Calculated properties

1. SrAg₂S₂ [P3̄m1, #164]: M08-SO theoretical band gap 3.72 eV
2. RuZnGa₂ [P4/mmm, #123]: HSE theoretical band gap 0.00 eV
3. SrCaAsCl [R3m, #160]: TASK theoretical band gap 2.57 eV
4. Tl4O4Cl2IBr [Fmm2]: r2SCAN+rVV10 theoretical band gap 0.60 eV